Calculated properties

With r²SCAN+U, we obtain for BiMg30NiO32 (Pmmm) a magnetic moment on the nickel atom of 0.93 Bohr magnetons.
With r²SCAN, we obtain for TiCrGe (P-62m) a magnetic moment on the titanium atom of -0.71 Bohr magnetons and a magnetic moment on the chromium atom of 2.46 Bohr magnetons.
Calculations on AgCu2F6 (C2/m) with r²SCAN yield a magnetic moment on the silver atom of 0.33 Bohr magnetons and a magnetic moment on the copper atom of 0.91 Bohr magnetons.
With r²SCAN+rVV10, we obtain for Rb2Ce2HfS6 (C2/m) a magnetic moment on the cerium atom of 0.99 Bohr magnetons.
With r²SCAN, we obtain for RbAgRu2O8 (C2/m) a magnetic moment on the silver atom of -0.07 Bohr magnetons and a magnetic moment on the ruthenium atom of 0.41 Bohr magnetons.
With r²SCAN+U, we obtain for BaNiCr2O8 (R-3) a magnetic moment on the nickel atom of 1.69 Bohr magnetons and a magnetic moment on the chromium atom of 0.04 Bohr magnetons.
Calculations on Cs2KMn(CN)6 (P21/c) with r²SCAN yield a magnetic moment on the manganese atom of 1.64 Bohr magnetons.
With r²SCAN, we obtain for Eu2MgNbO6 (P21/c) a magnetic moment on the europium atom of 6.33 Bohr magnetons.
Calculations on Cs2NpO2F4 (C2/m) with r²SCAN yield a magnetic moment on the neptunium atom of 0.81 Bohr magnetons and a magnetic moment on the oxygen atom of -0.03 Bohr magnetons.
With r²SCAN+U+rVV10, we obtain for CrVO2Br2 (Pmm2) a magnetic moment on the chromium atom of 2.47 Bohr magnetons and a magnetic moment on the vanadium atom of 1.54 Bohr magnetons.
Calculations on W3Co20B6 (Fm-3m) with r²SCAN yield a magnetic moment on the boron atom of -0.07 Bohr magnetons.
With r²SCAN, we obtain for Rb3Li2HgF8 (P-3m1) a magnetic moment on the mercury atom of 0.22 Bohr magnetons.